Computed values

At the r²SCAN ΔSCF on r²SCAN+rVV10 geometries level, a surface As atom (bonded to 2 Ga and As; 0.2 Å below the adsorbate-free surface's top heavy atom) beside reacted SiMe3(NMe2) (turned into C5H16NSi (with H from the slab, with no bond to the surface)) on GaAs(100)-(2×2), ending in As dimers with one H each (coverage = 0.78/nm2) (remark: its lab check passed, but had no case like this; other products may be lower) shows a ΔE_B(As 3d5/2) relative to the substrate line of -0.22 eV, an initial-state As 3d5/2 chemical shift referenced to the substrate signal of -0.27 eV and a final-state component of the As 3d5/2 CLS (referenced to the substrate line) of 0.05 eV.